Computed values

Q: What does LAK give for orthorhombic Cu₂Lu (space group Imma) (r2SCAN structure, axes a < b < c)?
A: The ρ₀λ product along a (constant mean free path approximation) is 7.95 ×10⁻¹⁶ Ω m², the ρλ along the b axis at constant λ is 13.7 ×10⁻¹⁶ Ω m², the ρ₀λ product along c (constant mean free path approximation) is 14.9 ×10⁻¹⁶ Ω m² and the ρλ product (constant mean free path, from the direction-averaged conductivity) is 11.3 ×10⁻¹⁶ Ω m².

Q: What does RPBE ΔSCF on r²SCAN+rVV10 geometries give for an O atom (in C4O4W; bonded to C; one of 3 alike) of reacted W(CO)6 (split into C4O4W (on Rh) and 2 × CO (on Rh)) on bare Rh(111) surface (coverage 1.01 per nm²) (remark: its lab check passed, but had no case like this; other products may be lower; a charge-transfer final state, so the main line may lie higher)?
A: The O 1s core-level binding energy (CLBE, Fermi-level reference, aligned to one measured peak) is 531.84 eV.

Task: estimate the LC-ωPBE-D3(BJ)/SMD//B3LYP-D4 result for the cleavage of the Si–O bond by HF in water for the SiF₃-OSi(OH)₃ cluster model of SiO₂ (3 further explicit waters, etchant at 1 mol/L, associative path) (remark: this method missed its lab check).
Answer: Gibbs free energy change at 25 °C on going from the separated reactants to transition state 4 (breaking of the Si-O bond) 18.3 kJ/mol and Gibbs free energy change from the separated reactants to the product complex at 25 °C 9.9 kJ/mol

Q: What does LAK + Landauer transport give for W substituting for Al at the Σ3 (112)[1-10] symmetric tilt grain boundary in CsCl-type NiAl (1.24 solute atoms per nm²) (remark: the same calculation in r2SCAN missed its lab check on pure metals' clean boundaries; may not be converged)?
A: The solute contribution to the specific grain boundary resistance is 0.274 fΩ m², the AR is 0.580 fΩ m², the electron reflection coefficient R (mean) is 37.8 % and the area-normalized Landauer conductance is 0.6506 ×10¹⁵ S/m².

Q: What does transition-state theory on rev-vdW-DF2//r²SCAN+rVV10 give for the reaction N-H* + SiCl4 → N-SiCl3* + HCl on amorphous Si3N4 with 4.3 NH2 and 4.3 NH per nm² (1.16 nm² cell, gas at 10 Pa) (remark: this method missed its lab check on sticking probabilities; its edge-sharing tetrahedra may be unusually reactive; one patch of a glass that a learned potential made; the slab has a lower form)?
A: The decadic logarithm of the reaction probability per incident molecule at 250 °C is -1.8.

Task: estimate the ωB97M-V//ωB97X-D3(BJ) result for the gas-phase dissociation HfF(NH2)⁻ → HfF + NH2⁻ (remark: not checked against measurements).
Answer: energy of dissociation at 0 K 4.05 eV

Q: What does r2SCAN give for O vacancy with added F near the amorphous HfO₂/amorphous InGaZn₄O₇ interface (1.8 Å into the amorphous InGaZn4O7 from interface 1) (remark: one site in one model; a lower structure may be missing; not checked against measurements)?
A: The E_b (positive if bound) vs. interstitial F 6.1 Å into amorphous InGaZn₄O₇, E_F at the valence band maximum of amorphous InGaZn₄O₇ is 0.97 eV, the E_b(F) referenced to F interstitial 6.1 Å inside a-InGaZn₄O₇, bound > 0, E_F = midgap of a-InGaZn₄O₇ is 0.97 eV and the binding energy (positive if bound) relative to interstitial F 6.1 Å into the amorphous InGaZn₄O₇, Fermi level at the CBM of amorphous InGaZn₄O₇ is 0.97 eV.

Task: estimate the rev-vdW-DF2 result for Co on Pt's site in free-standing monolayer 1T-PtSe2 (remark: its spin or shape changed in this method; such values missed their lab check).
Answer: trap level E_t − E_v (0/-1) 0.53 eV, trap depth E_c − E_t (0/-1) 0.77 eV and position of the 0/-1 defect transition level relative to E_vac -5.33 eV